First-principles data

[DFT-HSE06] hexagonal Zr4RuAlC2 (P-6m2, #187) (remark: doubtful: it includes the strain energy of another functional's geometry): ΔH_f = -0.68 eV per atom
[WC] trigonal ordered AlP0.25As0.75 (P3m1, #156) (remark: doubtful: it includes the strain energy of another functional's geometry): ΔH_f = -0.48 eV per atom
[DFT (LDA)] monoclinic AgAuNi6In2 (Cm, #8): ΔH_f = 0.06 eV per atom
[DFT-PBEsol] tetragonal K2MgH4 (I4/mmm, #139): ΔH_f = -0.29 eV per atom
[TM] rhombohedral In2Ga3Al2P7 (R3m, #160) (remark: doubtful: it includes the strain energy of another functional's geometry): ΔH_f = -0.33 eV per atom
[MACE-MPA-0 (machine-learned potential)] orthorhombic RuCo2NiRh2Al6 (Pmm2, #25): ΔH_f = -0.79 eV per atom
[DFT-HSE06] rhombohedral Cu3Al2Te6 (R3, #146) (remark: doubtful: it includes the strain energy of another functional's geometry): ΔH_f = -0.26 eV per atom
[WC] tetragonal Sr2Pd2Ag (P4/mbm, #127) (remark: doubtful: it includes the strain energy of another functional's geometry): ΔH_f = -0.49 eV per atom
[r2SCAN+rVV10] tetragonal CaCo2N2 (I4/mcm, #140): ΔH_f = -0.33 eV per atom
[SevenNet-0 (machine-learned potential)] AgGe2As3 (Cc): ΔH_f = 0.00 eV per atom
[optB88-vdW] Ba3Ca3AsP5 (R3) (remark: doubtful: it includes the strain energy of another functional's geometry): ΔH_f = -1.18 eV per atom
[DFT-HSE06] Hf4S (P2/c) (remark: doubtful: it includes the strain energy of another functional's geometry): ΔH_f = -0.64 eV per atom